## Ge at the Σ17 (410)[001] symmetric tilt grain boundary in fcc Cu, one solute atom per 0.79 nm²
r²SCAN results
remark: not checked against measurements
free surface segregation energy E_seg (bulk Cu substitutional reference, most stable site on either fracture surface, exothermic negative): -0.98 eV